First-principles data

Task: estimate the DFT-HSE06 result for a N_Te center in BiSbTe3 (space group P2/m) (ordered alloy, 2n site, 1 Sb + 2 Bi nearest neighbours at a mean 3.04 Å).
Answer: minimum N–Sb interatomic distance in charge state -1 2.05 Å and displacement of N from the lattice site in charge state -1 0.98 Å